With PBE, we obtain for ZnMgO2 [Cmmm] (+1.6% biaxial strain parallel to (001)) a lowest optical phonon at the zone centre (negative if imaginary) of 75.36 cm⁻¹.